Calculations on intact adsorbed Si2Cl6 on clean Si(100)-p(2×2) with buckled dimers (at a coverage of 0.85/nm²) with r²SCAN on r²SCAN+rVV10 geometries (remark: at best metastable, as a reacted form is lower) yield an adsorbate-induced vacuum level shift relative to the adsorbate-free surface of 0.28 eV.